Calculated properties

When a surface Ga atom (bonded to 4 O, and to N of the adsorbate; 2.0 Å below the adsorbate-free surface's top heavy atom) beside intact adsorbed Hf(NMe2)4 on clean a-InGaZnO<sub>4</sub> slab (adsorbate coverage of 0.86 per nm²) is calculated with r2SCAN+rVV10 (remark: one small patch, and a learned potential made the glass; partly dissociated, with a bond stretched by over 18%), the distance from Ga to its nearest bonded O neighbour is 1.84 Å, the maximum bond distance r<sub>max</sub>(Ga–O) is 2.02 Å and the d(Ga–N_ads) is 2.05 Å.